Compound & Symmetry & Method & Double refraction at 589 nm (if that is longer than the direct-gap wavelength) & Refractive index n at 589 nm (below the direct band gap) \\
\hline
OSeZr & P2$_{1}$3, #198 & r²SCAN with independent particles and HSE06's gap, at 589 nm & 0.000 & 2.94 \\
monoclinic Cu2SiS3 & Cc & r²SCAN+rVV10 with independent particles and HSE06's gap, at 589 nm & 0.099 & 2.91 \\
srilankite O$_{6}$Ti$_{2}$Zr & - & r²SCAN with independent particles and HSE06's gap, at 589 nm & 0.166 & 2.36 \\
3R-AgInO$_{2}$ & - & r²SCAN+rVV10 with independent particles and HSE06's gap, at 589 nm & 0.112 & 2.24 \\
CdCs$_{2}$Se$_{4}$Ti & Fddd, #70 & r²SCAN with independent particles and HSE06's gap, at 589 nm & 0.129 & 2.22 \\
3R-CuInO$_{2}$ & - & r²SCAN+rVV10 with independent particles and HSE06's gap, at 589 nm & 0.202 & 2.15 \\
InSn2F5 & P-1 & r²SCAN with independent particles and HSE06's gap, at 589 nm & 0.162 & 1.98 \\
Cd$_{3}$Ga$_{4}$MoO$_{12}$ & Ia-3, #206 & r²SCAN with independent particles and HSE06's gap, at 589 nm & 0.000 & 2.32 \\
Sr3Al2N4 & Pnna & r²SCAN with independent particles and HSE06's gap, at 589 nm & 0.018 & 2.28 \\
BrNZn$_{2}$ & Pna2$_{1}$, #33 & r²SCAN with independent particles and HSE06's gap, at 589 nm & 0.049 & 2.20 \\
O$_{5}$Te$_{2}$Zn & Pbcn, #60 & r²SCAN with independent particles and HSE06's gap, at 589 nm & 0.080 & 2.21 \\
CuIP$_{4}$S$_{3}$ & P-1, #2 & r²SCAN+rVV10 with independent particles and HSE06's gap, at 589 nm & 0.254 & 2.64 \\